Simulation summary

r2SCAN+rVV10 predicts that FeIrGa [C2/m] has a crystal density of 13.16 g cm⁻³, an energy above the lowest-energy combination of other phases of 60 meV/atom, a crystal binding energy relative to isolated atoms of 5.48 eV atom⁻¹ and a DOS(E_F) of 0.47 per eV per atom.

r2SCAN+U predicts that NiHf2O5 [P-1] has a crystal density of 8.76 g cm⁻³ and an energy above the lowest-energy combination of other phases of 143 meV/atom.

r2SCAN+U predicts that Sr2CrOsO6 [P-3m1] has a crystal density of 6.95 g cm⁻³ and an energy above the lowest-energy combination of other phases of 29 meV/atom.

r²SCAN predicts that Fe5Al4 [I4/mmm] has a crystal density of 5.53 g cm⁻³, an energy above the lowest-energy combination of other phases of 71 meV/atom, a crystal binding energy relative to isolated atoms of 4.36 eV atom⁻¹ and a DOS(E_F) of 0.49 per eV per atom.

r²SCAN gives AlTiTaN4 [Imma] a crystal density of 6.77 g cm⁻³, an energy above the lowest-energy combination of other phases of 86 meV/atom and a crystal binding energy relative to isolated atoms of 6.49 eV atom⁻¹.

r²SCAN predicts that Co6BeSi12 [Cm] has a crystal density of 5.08 g cm⁻³, an energy above the lowest-energy combination of other phases of 78 meV/atom, a crystal binding energy relative to isolated atoms of 4.94 eV atom⁻¹ and a DOS(E_F) of 0.21 per eV per atom.

r²SCAN gives Cd2BeO3 [P-421m] a crystal density of 7.00 g cm⁻³, an energy above the lowest-energy combination of other phases of 44 meV/atom, a crystal binding energy relative to isolated atoms of 4.20 eV atom⁻¹ and a DOS(E_F) of 0.02 per eV per atom.

r2SCAN+U gives Li6Ni2MnSc2VMo4O16 [P222] a crystal density of 5.20 g cm⁻³ and an energy above the lowest-energy combination of other phases of 88 meV/atom.

r²SCAN gives SrNi4Si [Pnma] a crystal density of 6.53 g cm⁻³, an energy above the lowest-energy combination of other phases of 110 meV/atom, a crystal binding energy relative to isolated atoms of 4.41 eV atom⁻¹ and a DOS(E_F) of 0.76 per eV per atom.

r2SCAN+rVV10 predicts that LaScC2 [C2/m] has a crystal density of 5.03 g cm⁻³, an energy above the lowest-energy combination of other phases of 29 meV/atom, a crystal binding energy relative to isolated atoms of 6.40 eV atom⁻¹ and a DOS(E_F) of 0.43 per eV per atom.

r²SCAN predicts that ZnPd2SiO5 [I41/a] has a crystal density of 5.21 g cm⁻³, an energy above the lowest-energy combination of other phases of 194 meV/atom and a crystal binding energy relative to isolated atoms of 4.62 eV atom⁻¹.

r²SCAN predicts that Zr3TiO6 [R3] has a crystal density of 5.62 g cm⁻³, an energy above the lowest-energy combination of other phases of 232 meV/atom, a crystal binding energy relative to isolated atoms of 7.04 eV atom⁻¹ and a DOS(E_F) of 0.20 per eV per atom.

r2SCAN+U+rVV10 predicts that YBiCoO6 [P-1] has a crystal density of 6.57 g cm⁻³ and an energy above the lowest-energy combination of other phases of 83 meV/atom.

r²SCAN predicts that FeAgAl2 [C2/m] has a crystal density of 6.25 g cm⁻³, an energy above the lowest-energy combination of other phases of 129 meV/atom, a crystal binding energy relative to isolated atoms of 3.74 eV atom⁻¹ and a DOS(E_F) of 0.30 per eV per atom.

r²SCAN gives Ta2OsSi [P42/n] a crystal density of 15.32 g cm⁻³, an energy above the lowest-energy combination of other phases of 34 meV/atom, a crystal binding energy relative to isolated atoms of 7.71 eV atom⁻¹ and a DOS(E_F) of 0.39 per eV per atom.

r2SCAN+rVV10 gives Zr2AlSb2 [Cmce] a crystal density of 6.68 g cm⁻³, an energy above the lowest-energy combination of other phases of 126 meV/atom, a crystal binding energy relative to isolated atoms of 4.86 eV atom⁻¹ and a DOS(E_F) of 0.31 per eV per atom.